Task: estimate the r2SCAN ΔSCF on r2SCAN+rVV10 geometries result for an O atom (in C5HF6O2; bonded to C; accepting 2 H bonds from O) of reacted hexafluoroacetylacetone (enol) (split into C5HF6O2 (on Hf) and H (on O)) on hydroxylated monoclinic HfO2(001), with 7.6 bridging OH per nm² (coverage 0.95 per nm²) (remark: its lab check passed, but had no case like this; other products may be lower).
Answer: core-level O 1s binding energy (from the vacuum level of the adsorbate-free surface, calibrated to one measured line) 536.91 eV, core-level O 1s binding-energy shift (relative to the substrate's own line) 1.61 eV, initial-state part of the O 1s shift (relative to the substrate's own line) 0.82 eV and final-state (screening) part of the O 1s shift (relative to the substrate's own line) 0.79 eV

Task: estimate the HSE06 ΔSCF on r2SCAN+rVV10 geometries result for a surface O atom (bonded to 3 Zn, and to Hf of the adsorbate; 0.2 Å below the adsorbate-free surface's top heavy atom; one of 2 alike) beside intact adsorbed HfCl4 on bare wurtzite ZnO(10-10) surface (surface coverage 0.75 nm⁻²) (remark: its lab check passed, but had no case like this).
Answer: core-level O 1s binding energy (from the vacuum level of the adsorbate-free surface, calibrated to one measured line) 535.80 eV and core-level O 1s binding-energy shift (relative to the substrate's own line) 0.43 eV

Task: estimate the HSE06 ΔSCF on r2SCAN+rVV10 geometries result for a surface O atom (bonded to H and 2 Zr, and to Zr of the adsorbate; level with the adsorbate-free surface's top heavy atom) beside the adsorbed product of the step O-H* + Zr(NMe2)4 → O-Zr(NMe2)3* + HNMe2 on hydroxylated monoclinic ZrO2(001), with 7.5 bridging OH per nm² (coverage 0.93 per nm²) (remark: its lab check passed, but had no case like this; the product may have lower forms).
Answer: core-level O 1s binding energy (from the vacuum level of the adsorbate-free surface, calibrated to one measured line) 536.92 eV and core-level O 1s binding-energy shift (relative to the substrate's own line) 1.87 eV

Q: What does RPBE ΔSCF on r2SCAN+rVV10 geometries give for an O atom (in C5H7CuO2; bonded to C and Cu) of the adsorbed product of the step Cu(acac)2 → Cu(acac)* + acac* on bare Al(111) (coverage 0.91 per nm²) (remark: its lab check passed, but had no case like this; the product may have lower forms)?
A: The core-level O 1s binding energy (from the Fermi level, calibrated to one measured line) is 531.46 eV.

Task: estimate the r2SCAN ΔSCF result for an O atom (bonded to 2 Hf at 2.09 to 2.10 Å and 2 Zr at 2.16 to 2.49 Å; 2.4 Å from the defect's centre; 3.5 Å into the orthorhombic Hf0.5Zr0.5O2 from the electrode's outer plane that the polarization points towards) at an O vacancy (4.1 Å into the orthorhombic Hf0.5Zr0.5O2 from the electrode's outer plane that the polarization points towards) in a stack of orthorhombic Hf0.5Zr0.5O2 sandwiched between W(001) electrodes (remark: atoms' shifts narrowly missed their lab check; one small model of the interface; the oxide's binding energies are probably too high).
Answer: core-level O 1s binding energy (from the Fermi level, calibrated to one measured line) 531.35 eV

Q: What does PBEsol ΔSCF on r2SCAN+rVV10 geometries give for an O atom (bonded to C, and to Co of the surface; one of 3 alike) of intact adsorbed W(CO)6 on clean Co(0001) (surface coverage 1.19 nm⁻²) (remark: its lab check passed, but had no case like this; at best metastable, as a reacted form is lower)?
A: The core-level O 1s binding energy (from the Fermi level, calibrated to one measured line) is 531.39 eV.

Q: What does r2SCAN ΔSCF on r2SCAN+rVV10 geometries give for an O atom (in C5MoO5; bonded to C; one of 5 alike) of reacted Mo(CO)6 (split into C5MoO5 (on Ge and Si) and CO (on Si)) on (100)-oriented Si0.5Ge0.5 with a bare surface (tilted dimers, p(2×2) superstructure) (surface coverage 0.82 nm⁻²) (remark: its lab check passed, but had no case like this; one random arrangement of the alloy; other products may be lower; less sure, as electrons probably drifted into a level that the hole pulls down)?
A: The core-level O 1s binding energy (from the vacuum level of the adsorbate-free surface, calibrated to one measured line) is 537.91 eV.

Task: estimate the PBEsol ΔSCF on r2SCAN+rVV10 geometries result for an O atom (bonded to C and Si, and to Al of the surface) of intact adsorbed SiPh(OMe)3 on amorphous Al2O3 with 7.2 OH groups/nm² (surface coverage 0.45 nm⁻²) (remark: its lab check passed, but had no case like this; one small patch, and a learned potential made the glass; the surface is metastable, as it has a lower form).
Answer: core-level O 1s binding energy (from the vacuum level of the adsorbate-free surface, calibrated to one measured line) 538.77 eV and core-level O 1s binding-energy shift (relative to the substrate's own line) 2.73 eV

Q: What does PBEsol ΔSCF on r2SCAN+rVV10 geometries give for an O atom (in HO4Ru; bonded to Ru, and to 2 Si of the surface) of reacted RuO4 (split into HO3Ru (with H from the slab, on Si) and O (on Si)) on Si(110), with one H on each top Si atom (coverage 0.80 per nm²) (remark: its lab check passed, but had no case like this; other products may be lower)?
A: The core-level O 1s binding energy (from the vacuum level of the adsorbate-free surface, calibrated to one measured line) is 535.94 eV.

Q: What does PBEsol ΔSCF on r2SCAN+rVV10 geometries give for an O atom (in C6O5W; bonded to C; O-C 1.15 Å; one of 2 alike) of reacted W(CO)6 (split into C6O5W (on Si and Ti) and O (on Si and Ti)) on pristine (001) facet of C54-type TiSi2 (surface coverage 0.64 nm⁻²) (remark: its lab check passed, but had no case like this; the thin slab distorts; the surface is metastable, as it has a lower form; other products may be lower; a charge-transfer final state, so the main line may lie higher)?
A: The core-level O 1s binding energy (from the Fermi level, calibrated to one measured line) is 532.78 eV.

Q: What does HSE06 ΔSCF on r2SCAN+rVV10 geometries give for an O atom (in CHO2; bonded to C, and to Ga of the surface; one of 2 alike) of the adsorbed product of the step OH* + HCOOH → O2CH* + H2O on hydroxylated β-Ga2O3(010), with 5.8 terminal OH and 5.8 bridging OH per nm² (coverage 0.73 per nm²) (remark: its lab check passed, but had no case like this; the product may have lower forms)?
A: The core-level O 1s binding energy (from the vacuum level of the adsorbate-free surface, calibrated to one measured line) is 537.31 eV and the core-level O 1s binding-energy shift (relative to the substrate's own line) is 1.55 eV.

Q: What does HSE06 ΔSCF on r2SCAN+rVV10 geometries give for a surface O atom (bonded to 2 H and 2 La; donating an H bond to F, donating an H bond to O; 0.1 Å above the adsorbate-free surface's top heavy atom) beside reacted HF (split into F (on La) and H (on O)) on hydroxyl-covered hexagonal La2O3(0001) bearing 10.0 OH groups per square nanometer (surface coverage 0.83 nm⁻²) (remark: its lab check passed, but had no case like this; one of several forms of this termination; the surface is metastable, as it has a lower form; other products may be lower; a little less sure, as it converged slowly)?
A: The core-level O 1s binding energy (from the vacuum level of the adsorbate-free surface, calibrated to one measured line) is 536.25 eV.